With PBEsol, we obtain for Mn₂ZnAl (P4/mmm) (applied [110]–[001] shear of +0.75%) a theoretical energy gap of 0.00 eV.
Calculations on Al₃Fe (Pm3̄m) ((110) biaxial strain, ε = -3.6%) with MEAM (force field) yield an E_strain of 18.03 meV per atom and a mean in-plane normal stress in the tension-positive convention of -5.393 GPa.